Q: What does r²SCAN give for Rh on Hf's site in monoclinic HfO2 (P21/c) (net spin 1 μB at charge -2 and 0 μB at charge -3, in a metastable form at charge -3)?
A: The total mass-weighted distortion ΔQ (-2/-3) is 7.47 amu^½ Å and the maximum atomic displacement between charge states -2 and -3 is 0.95 Å.

Task: estimate the r²SCAN result for a N_Ga center in gallium mononitride (total spin moment of 1 μB in the +1 charge state and 0 μB in the 0 charge state).
Answer: total mass-weighted distortion ΔQ (+1/0) 1.85 amu^½ Å and maximum atomic displacement between charge states +1 and 0 0.30 Å

Q: What does r²SCAN give for the (Fe_i + H_i) complex in elemental silicon (total magnetic moment 3 μB for q = +2 and 2 μB for q = +1, metastable configuration at q = +2) (remark: one charge would lose its carrier to a band)?
A: The total mass-weighted distortion ΔQ (+2/+1) is 1.28 amu^½ Å and the maximum atomic displacement between charge states +2 and +1 is 0.17 Å.

Task: estimate the HISS result for an Ir_i center in beta-trisilicon tetranitride (total spin moment of 0 μB in the +3 charge state and 1 μB in the +2 charge state).
Answer: total mass-weighted distortion ΔQ (+3/+2) 1.86 amu^½ Å and maximum atomic displacement between charge states +3 and +2 0.29 Å

Task: estimate the HSE06 result for a vacancy of O in α-Al2O3 (R-3c) (net spin 1 μB at charge -1 and 0 μB at charge -2) (remark: one charge is never the lowest (negative U)).
Answer: total mass-weighted distortion ΔQ (-1/-2) 2.04 amu^½ Å and maximum atomic displacement between charge states -1 and -2 0.26 Å

Task: estimate the HSE06 result for Sn on Ga's site next to a vacancy of O in InGaZnO4 (P2/m) (with its cations ordered, on the O site with 2 Ga + 2 Zn neighbours at a mean 1.99 Å, net spin 0 μB at charge +3 and 1 μB at charge +2, in a metastable form at charge +3) (remark: one charge is never the lowest (negative U); the pair isn't bound at some charges).
Answer: total mass-weighted distortion ΔQ (+3/+2) 5.39 amu^½ Å and maximum atomic displacement between charge states +3 and +2 0.40 Å

Q: What does r²SCAN give for the (V_C + V_C) complex in 4H-carborundum (C(h) and C(k) sites, total magnetization 0 μ_B (q = +2) and 1 μ_B (q = +1))?
A: The total mass-weighted distortion ΔQ (+2/+1) is 1.49 amu^½ Å and the maximum atomic displacement between charge states +2 and +1 is 0.19 Å.

Q: What does HSE06 give for the H interstitial at the a-SiO2/a-InGaZnO4 interface, structural model 2 (5.0 Å inside a-SiO2 from interface 2, coordinated by 1 O (q = +1) or 1 Si (q = -1)) (remark: one site in one model; one charge is only metastable; this method missed its lab check; includes rebonding)?
A: The mass-weighted distortion ΔQ (+1/-1) is 11.6 amu^½ Å.